Computed values

SrCaGe [P4/nmm], (100)-oriented surface, 17.1 Å film / LAK / electron affinity χ: 2.6 eV
In2SSe2, substitutional As on the Se site (As_Se) (site 1 of 2) in a sheet, 1 in 8 / hybrid DFT (HSE06) (remark: doubtful) / electron affinity χ: 4.9 eV
CaAl2Se4 [I422], (100)-oriented surface, 3.7 Å film / hybrid DFT (HSE06) / electron affinity χ: 2.8 eV
CsBi2F7 [Cmmm], (100) surface, 10.9 Å film / DFT (r2SCAN) / electron affinity χ: 2.7 eV